{"compound": "La6Ir3In", "space_group": "#11", "system": "193Ir Mössbauer resonance", "method": "r²SCAN", "mean isomer shift against Ir metal [mm/s]": 3.48}
{"compound": "Gd3Si2S8At", "space_group": "C2/c", "method": "r²SCAN", "energy above hull [meV/atom]": 7, "density [g/cm³]": 5.08, "formation energy with spin-orbit coupling [eV/atom]": -1.576}
{"compound": "KFeGe2O6", "space_group": "#15", "method": "r2SCAN+U", "electron density of states mass [m_e]": 20, "effective density of conduction states at 300 K [per cm³]": 2.2e+21, "distance to the next conduction band of its spin [eV]": 0.00, "hole mass [m_e]": 7.4, "hole density of states mass [m_e]": 8.8, "effective density of valence states at 300 K [per cm³]": 6.5e+20}
{"compound": "Y3PdGa3Ge2", "space_group": "#189", "method": "r²SCAN", "permittivity at 633 nm (ε1)": 5.2, "permittivity at 633 nm (ε2)": 23}
{"compound": "K4NpS5", "space_group": "#87", "method": "r2SCAN+rVV10", "distance to the next valence band of its spin [eV]": 0.09}
{"compound": "HgH4TeO6", "space_group": "#33", "method": "HSE", "calculated least direct gap [eV]": 4.03, "calculated band gap with spin-orbit coupling [eV]": 3.99, "calculated least direct gap with spin-orbit coupling [eV]": 4.00}
{"compound": "CaMnGa4", "space_group": "Pmma", "method": "r²SCAN", "bulk modulus [GPa]": 57}
{"compound": "Ba2Ag2Zn15", "space_group": "#166", "method": "r²SCAN", "formation energy [eV/atom]": -0.2}